First-principles data

TaNb₂C₃ [Cm] by DFT (PBE) → mean interatomic distance between carbon and its 6 nearest neighbouring atoms 2.276 Å